SiS2 in P21/c, silicon-on-sulfur antisite (Si_S), on the 4e position, fractional coordinates 0.23, 0.61, 0.51 by r²SCAN+rVV10 with HSE06 band edges (remark: further charges may be stable) → number of unpaired electrons (q = +4) 0.00, number of unpaired electrons (q = +3) 1, number of unpaired electrons (q = +2) 0.00, number of unpaired electrons (q = +1) 1, number of unpaired electrons (q = 0) 0.00, number of unpaired electrons (q = -1) 1